First-principles data

SmPdGa3 in No. 119; r²SCAN; E_f: -0.75 eV per atom
rhombohedral lead metaniobate in No. 160; r²SCANh; E_f: -2.61 eV per atom
V3Si2O8 in No. 64; r²SCAN; shear modulus: 100 GPa; elastic modulus (E): 255 GPa
Ti2VO4 in Fdd2; r²SCAN+U; maximum on-site magnetic moment: 2.00 μ_B; magnetization: 0.16 T
Ho3Ni2Sn3 in No. 63; r²SCAN, with independent particles; k_film(193 nm): 2.22; index of refraction of the film at 193 nm: 1.55; absorber thickness for OD = 3 at λ = 193 nm: 49 nm
Nd2Co3Al9 in Cmcm; r²SCAN (remark: 4f moments left out); magnetic moment: 0.00 μB per atom
HfMnCo4 in No. 216, (110) slab; r²SCAN; surface energy per unit area: 2.57 J/m2
FeCoSi in Pnma; r²SCAN+DMFT at 600 K with a fixed double counting; relative change in ρ at one-tenth of the assumed scattering rate: 36 %; electronic thermal conductivity κe in the paramagnetic state at 600 K from DMFT: 13.2 W/mK
Bi2FeS4 in No. 62; r²SCAN; maximum on-site magnetic moment: 3.37 μ_B; magnetization: 0.00 T; energy advantage of parallel spin alignment over the best alternative arrangement: -34 meV per magnetic atom
InTeCl in P21/c; AMSET (on r²SCAN's bands); electron mobility in the photodiode: 4.2 cm2/V·s; hole drift mobility in the photodiode: 7.5 cm2/V·s
sigma-Nb2Rh; r²SCAN, Reuss's bound at 300 K; Reuss bulk modulus KR at 300 K (r2SCAN): 214.6 GPa
YPdAl4Ge2 in No. 166; r²SCAN; magnetic moment: 0.00 μB per atom